Simulation summary

- 4H-silicon carbide, carbon-on-silicon antisite defect neighboring fluorine on the carbon site, 4H polytype, charge 0, spin 1/2, on the hexagonal site of Si and the quasi-cubic site of C, about Cs symmetry, nucleus: C with 1 C at 1.57 Å and 3 Si at 1.91 to 2.00 Å, 1.57 Å from the atom with the most spin: PBEsol on HSE06 geometries ¹³C Fermi contact term a -16.0 MHz, axial component b of the carbon-13 hyperfine tensor (A∥ = a + 2b) 0.88 MHz, net spin within the atom's Voronoi cell 0.013 electrons